Simulation summary

We ran r²SCAN on AuLaO2 (P63/mmc) and found that its formation energy is -1.89 eV/atom.